Computed values

Compound & System & Method & Remark & Result \\
\hline
CH$_3$CH$_2$CH$_3$ adsorbed on the Pt (111) facet & - & rev-vdW-DF2 & this method missed its lab check & adsorption energy (negative if bound) -0.43 eV; formation energy (against CH4(g) and H2(g)) 0.90 eV \\
1,3-cyclohexadiene molecule adsorbed on the (100) surface of rhodium & chd: 1,3-cyclohexadiene & rev-vdW-DF2 & this method missed its lab check & adsorption energy (negative if bound) -2.68 eV; formation energy (against CH4(g) and H2(g)) 3.87 eV \\
atomic I adsorbed on Si-terminated C54-TiSi2(111) precovered with 6.6 I per nm² & 1.36 nm² cell & r²SCAN+rVV10//rev-vdW-DF2 & the same calculation in rev-vdW-DF2 missed its lab check on clean surfaces; the surface itself rearranges & adsorption energy (negative if bound) -1.52 eV; change in adsorption energy from the clean surface (positive if weaker) 0.94 eV \\
MoCl$_4$ adsorbed on the H-precovered (7.3 nm⁻²), Si-terminated (112) surface of tetragonal MoSi$_2$ & 1.24 nm² cell & r²SCAN+rVV10//rev-vdW-DF2 & the same calculation in rev-vdW-DF2 missed its lab check on clean surfaces & adsorption energy (negative if bound) -2.11 eV \\
CoCp2 adsorbed on bare Cu2O(111) & coverage 0.81 per nm², intact & RPBE-D3//r²SCAN+rVV10 & not checked against measurements; partly dissociated, with a bond stretched by over 18%; a dense layer's value rather than a lone molecule's; the surface is metastable, as it has a lower form & adsorption energy (negative if bound) -1.66 eV \\
RuCp2 adsorbed on AlN(0001), with three F for every four top Al atoms & coverage 1.00 per nm², intact & ωB97M-V//r²SCAN+rVV10 & not checked against measurements; the slab has an unscreened polarization field; a bond of the surface opens & adsorption energy (negative if bound) -1.80 eV \\
N$_2$O on EtCp-precovered Ir(111) (1.9 EtCp/nm²) & 1.61 nm² cell & optB88-vdW//rev-vdW-DF2 & the same calculation in rev-vdW-DF2 missed its lab check on clean surfaces & adsorption energy (negative if bound) -0.90 eV \\
AlI adsorbed on Al/Cu-terminated η2-CuAl(001) (axes b < c < a) & - & RPBE//rev-vdW-DF2 & the same calculation in rev-vdW-DF2 missed its lab check & adsorption energy (negative if bound) -1.58 eV; formation energy (against Al(s), HI(g) and H2(g)) -1.17 eV \\